| Compound | Space group | Case | Theory | Heat of formation [eV atom⁻¹] |
|---|---|---|---|---|
| orthorhombic GaSn2Sb (gallium tin antimonide) | Pmm2, orthorhombic | - | r2SCAN+rVV10 | -0.06 |
| Sc2In2N3 | P-3m1 | no spin | DFT-r2SCAN | -1.18 |
| triclinic Sr2CuNiCoFeN4 | P1, triclinic | - | DFT-r2SCAN | -0.37 |
| Mg2Al4Se7S | R3m | - | DFT-r2SCAN | -1.17 |
| orthorhombic KBaFeRu3As4 | Pmm2, orthorhombic | - | DFT-r2SCAN | -0.59 |
| CoGeNS2 | P21 | - | r2SCAN+rVV10 | -0.27 |
| orthorhombic TiW2O6 (titanium tungsten oxide) | Cmmm, orthorhombic | - | r2SCAN+U | -2.18 |
| Nb7C2 | C2/m | - | DFT-r2SCAN | -0.30 |